Simulation summary

Within harmonic transition-state theory on rev-vdW-DF2, the reaction Co(iPr-dad)2* → Co(iPr-dad)* + iPr-dad* on Co/Si-terminated CoSi(100) precovered with 2.6 CH3 per nm² (1.56 nm² cell, iPr-dad: 1,4-diisopropyl-1,4-diazabutadiene) (remark: this method missed its lab check on clean surfaces' barriers; the program warned about an electronic state; no saddle, and the path may rise further; may be too fast, as any rise to the separated fragments isn't counted) is found to have a log10 of the forward rate constant in s⁻¹ at 200 °C of -6.8, a log10 of the forward rate constant in s⁻¹ at 300 °C of -3.6 and a log10 of the forward rate constant in s⁻¹ at 400 °C of -1.3.

the elementary step CH3CH(CH3)OH* → CH3CH(CH2)OH* + H* on the Ir(111) surface precovered by 2.5 Me-amd nm⁻² (1.61 nm² cell, Me-amd: N,N'-dimethylacetamidinate) was studied in rev-vdW-DF2 (remark: this method missed its lab check on clean surfaces' barriers; any barrier to entering the layer is left out), where its ETS relative to the gas-phase reactant equals 0.26 eV.